First-principles data

crystal, space group, case, theory, remark, result
BeAg2SnTe4, I-42m, "(100) surface, 15.1 Å film", SOGGA, doubtful: it includes the strain energy of another functional's geometry, surface energy γ 0.49 J/m2
NiPd3PtFe5, P4mm, -, PBEsol, -, polycrystalline transverse sound velocity 2.966 km s⁻¹; elastic-constant Debye temperature TD 421.5 K